First-principles data

| Crystal | Space group | System | Theory | max(α$_{a}$, α$_{b}$, α$_{c}$) − min(α$_{a}$, α$_{b}$, α$_{c}$) for 300–1200 K (MD, universal ML potential) [×10⁻⁶ K⁻¹] |
|---|---|---|---|---|
| Sc2HfSe4 | Cmmm | temperature: 1200 | PET-MAD | 1.4 |